First-principles data

orthorhombic lanthanum yttrium oxide, neutral missing oxygen atom, O-rich limit
functional: HSE06
E_form: 6.57 eV